DFT results

substitutional Ru on the Al site at the Σ5(310)[001] symmetric tilt grain boundary of CsCl-type NiAl, 1.29 at/nm² of solute / r2SCAN meta-GGA / shortest Ru-Al distance 2.37 Å / shortest Ru-Ni distance 2.58 Å / expansion normal to the boundary, relative to the clean one 0.00 Å